Computed values

| Crystal | Symmetry | System | Theory | Calculated bandgap [eV] | experiment |
|---|---|---|---|---|---|
| Fe5CoNi | Cm | -1.5% biaxial strain in the (100) plane | r2SCAN | 0.0 | - |
| In3GaTeSe3 | R3m | -2.4% uniaxial strain along [11-20], other dimensions held | rev-vdW-DF2 | 0.0 | - |
| ZnAuSb | P6_3mc | -1.5% biaxial strain in the (0001) plane | HSE06 | 0.0 | - |
| C12H4F4Cl2O2 | P-1 | at 1 GPa | LDA | 0.9 | - |
| RbBaAs | P-62m | on the lattice of KBaAs | HSE06 | 0.9 | - |
| Ca6Mg2N | Fm-3m | - | HSE06 | 0.0 | - |
| ZrNi3Ge2Si2 | Pm | +5.4% shear strain between [010] and [100] | PBEsol | 0.0 | - |
| NiPt | Pmma | at 6 GPa | PBEsol+DMFT | 0.0 | Pt0.5Ni0.5 (alloy, disordered fcc, Fm-3m) at ambient pressure: band gap = 0 eV (a metal, no gap) |
| lithium hexafluorohafnate | P-31m | at 3 GPa | HSE06 | 10.0 | - |
| Al3B4P5As2 | Imm2 | +0.75% biaxial strain in the (010) plane | HSE06 | 0.7 | - |
| Zr2InN MAX phase | - | -1% uniaxial strain along [0001] | LDA | 0.0 | - |
| Sn2SeO5 | P-42_1c | - | r2SCAN | 3.1 | - |
| Au3NbS3Se | R3m | - | M06-SX | 1.5 | - |
| double perovskite strontium aluminum tantalate | - | - | vdW-DF3-opt2 | 3.6 | - |
| C7H6ClN3O4S2 | P1 | +1.5% biaxial strain in the (001) plane | HSE06+D3 | 4.6 | - |
| NbV4Rh5 | P4/mmm | +2.4% uniaxial strain along [100] | r2SCAN | 0.0 | - |
| Mn2Al3Ga3 | P2/m | - | HISS | 0.0 | - |
| Ag4Al3 | I4mm | +1.2% biaxial strain in the (001) plane | r2SCAN | 0.0 | - |
| C4H10F4PbS2 | P2_1/c | - | GW (G₀W₀@r²SCAN) | 5.1 | - |
| MgSc2SiO6 | P-6m2 | - | M06-HF | 9.9 | - |
| D022 NbPd3 | I4/mmm | - | PBEsol | 0.0 | - |
| PuMg2 | Fd-3m | - | HSE06 | 0.0 | - |
| TiSnO4 | P2_12_12_1 | - | HSE06 | 4.4 | - |
| SnV2S2Se4 | C2/m | - | HSE06+D3(BJ) | 0.0 | - |